First-principles data

| compound | space group | case | method | remark | magnetic moment [μB/atom] |
|---|---|---|---|---|---|
| CoPd7 | I4/mmm | - | PBEsol+SOC | - | 0.53 |
| Ag2CdVTe4 | I-42m | - | revTPSS | - | 0.13 |
| CoAu3 | P4/mmm | - | optB86b-vdW+SOC | not the ground state | 0.45 |
| CdCrF6 | R-3 | - | B1WC | - | 0.25 |
| WNi4 | I4/mmm | - | DFT-LDA | - | 0.17 |
| ZrCo2Ge | Immm | - | hybrid DFT (HSE06) | - | 0.52 |
| CrPt2Pd | P4/mmm | - | r²SCAN+rVV10 | - | 0.73 |
| CrCu3 | Pm-3m | - | optB88-vdW+SOC | not the ground state | 1.04 |
| Fe5CoTe6 | R-3 | - | DFT (PBEsol) | doubtful | 0.51 |
| Ba3CaFeRuO9 | P3m1 | - | v2-sregTM | - | 0.39 |
| Nb10FeRe | I4/mmm | - | r²SCAN+rVV10 | - | 0.05 |
| Mg3Mn3Se4Te2 | P3m1 | +2% biaxial strain parallel to (0001) | AM05+U | not the ground state | 1.25 |
| MnRu3Ga2 | P-3m1 | on the lattice of MnNi3Ga2 | r²SCAN+rVV10 | - | 0.40 |
| ZrVBr6 | P-31m | at a pressure of 1.5 GPa | HISS | - | 0.00 |
| RhPd3 | I4/mmm | - | HSE12s | - | 0.71 |
| NbReS3Se | P3m1 | - | DFT (PBEsol) | - | 0.06 |
| FePtNi | I4mm | - | DFT (r2SCAN) | - | 1.40 |
| FeIn3 | P42/mnm | at the lattice parameters of RuIn3 | DFT-LDA | - | 0.43 |
| Cu2SiO4 | I-42d | +0.8% biaxial strain parallel to (001) | HSE03 | - | 0.29 |
| Li4IrO4 | C2/m | - | hybrid DFT (HSE06) | not the ground state | 0.33 |
| EuMn2Sb2 | P-3m1 | - | vdW-DF-cx+U | not the ground state | 2.60 |
| CrFe2ScN | P4/mmm | - | optB88-vdW | - | 0.26 |
| L12 TiCo3 | Pm-3m | -2.4% biaxial strain in the (111) plane | r²SCAN+rVV10 | doubtful | 0.69 |
| SmRh3C | Pm-3m | - | WC | - | 1.04 |